crystal; symmetry; method; result; expt.
tetragonal lead hafnium oxide; P4/mbm; a calculation of effective masses (r²SCAN on HSE06's structure, without spin-orbit coupling); "r²SCAN mean hole effective mass m_h* 1.00 m₀; DOS effective mass of electrons m_de 0.51 m₀; lightest principal electron mass 0.28 m₀; electron effective mass in the heaviest direction 0.43 m₀; interband spacing to the next-higher band at the electron band edge 0.00 eV; valence-band DOS effective mass 1.04 m₀"; -
rock-salt baria; Fm-3m; HSE06; "calculated minimum direct band gap 3.30 eV; volumetric mass density 6.02 g/cm3; energy above the convex hull of competing phases -498 meV atom⁻¹"; smallest direct gap 3.98 eV (NaCl type, single crystal, 2 K, direct gap at X point), density 6.09 g/cm³ (halite, calculated from molar volume)